Computed values

r2SCAN predicts that orthorhombic W₃ZrSe₈ (space group Pmm2, orthorhombic) (remark: doubtful: it includes the strain energy of another functional's geometry) has a formation energy of -0.71 eV/atom.
LDA predicts that tetragonal ZnSn₇O₈ (space group I4mm, tetragonal) has a formation energy of -1.52 eV/atom.
PBEsol gives hexagonal NbMnSi (space group P-62m, hexagonal) a formation energy of -0.62 eV/atom.
vdW-DF-C09 predicts that tetragonal BaFeCO₂ (space group P4/mmm, tetragonal) has a formation energy of -1.07 eV/atom.
PBEsol predicts that orthorhombic SbAlPAs (space group Pmm2, orthorhombic) has a formation energy of -0.06 eV/atom.
PBEsol gives trigonal MgCd₂ZnO₄ (space group P3m1, trigonal) a formation energy of -1.49 eV/atom.
LDA predicts that hexagonal VNb₂CN₂ (space group P-6m2, hexagonal) has a formation energy of -1.24 eV/atom.
WC gives rhombohedral Cd₃MgSe₄ (space group R-3m, rhombohedral) (remark: doubtful: it includes the strain energy of another functional's geometry) a formation energy of -0.68 eV/atom.
PBEsol predicts that Ru2PtNi2Si10 (space group R3m) has a formation energy of -0.44 eV/atom.
PBEsol gives monoclinic CoRu (space group P2/m, monoclinic) a formation energy of 0.16 eV/atom.
RPBE gives monoclinic ZrTaSiGe (space group Pm, monoclinic) a formation energy of -0.47 eV/atom.
LDA predicts that monoclinic Mo₃Mn₃IrPt (space group Pm, monoclinic) has a formation energy of -0.09 eV/atom.
MACE-MPA-0 (machine-learned potential) gives In5P3Sb2 (space group Cm) a formation energy of -0.16 eV/atom.
PET-OMat-S (machine-learned potential) predicts that CdHgZn2S4 (space group P3m1) has a formation energy of -0.57 eV/atom.
rev-vdW-DF2 predicts that trigonal Zr₂SeTe₃ (space group P3m1, trigonal) has a formation energy of -0.89 eV/atom.
PET-MAD-S 1.6+D3(BJ) (machine-learned potential) gives trigonal GeSSe (space group P3m1, trigonal) a formation energy of -0.26 eV/atom.
LDA gives rhombohedral SnGeBi₂Te₅ (space group R3m, rhombohedral) a formation energy of -0.16 eV/atom.
SevenNet-l3i5 (machine-learned potential) predicts that trigonal TiPtS₂Se₂ (space group P3m1, trigonal) (remark: doubtful: it includes the strain energy of another functional's geometry) has a formation energy of -0.77 eV/atom.
optB88-vdW predicts that Pb2Ge2Se2TeS (space group Pm) (remark: doubtful: it includes the strain energy of another functional's geometry) has a formation energy of -0.38 eV/atom.
PBE gives orthorhombic ZrTi₃O₈ (space group C222, orthorhombic) a formation energy of -3.12 eV/atom.
LDA predicts that K3SbCl6 (space group Fm-3m) (remark: doubtful: it includes the strain energy of another functional's geometry) has a formation energy of -1.72 eV/atom.
optB88-vdW gives Ge5Se4Te (space group C2/m) (remark: doubtful: it includes the strain energy of another functional's geometry) a formation energy of -0.20 eV/atom.
PBE+D3(BJ) predicts that In5P3As2 (space group Cm) (remark: doubtful: it includes the strain energy of another functional's geometry) has a formation energy of -0.20 eV/atom.
PBEsol gives trigonal Zn₃SeTe₂ (space group P3m1, trigonal) a formation energy of -0.47 eV/atom.